DFT results

When NbMo₄Cr [P4/mmm] is calculated with r²SCAN, the EFG tensor eigenvalue V_zz for Nb is 1.76 ×10²¹ V/m², the η of the EFG at Nb is 0.00, the absolute value of eQV_zz/h at the niobium nucleus is 13.6 MHz, the Nb NQR frequency ν_NQR (highest line) is 2.27 MHz, the EFG tensor eigenvalue V_zz for Cr is -1.95 ×10²¹ V/m² and the η of the EFG at Cr is 0.00.
When AgCu2AsS4 [I-42m] is calculated with r²SCAN, the EFG tensor eigenvalue V_zz for As is 0.28 ×10²¹ V/m², the η of the EFG at As is 0.00, the absolute value of eQV_zz/h at the arsenic nucleus is 2.13 MHz, the As NQR frequency ν_NQR (highest line) is 1.06 MHz, the EFG tensor eigenvalue V_zz for S is 19.1 ×10²¹ V/m² and the η of the EFG at S is 0.13.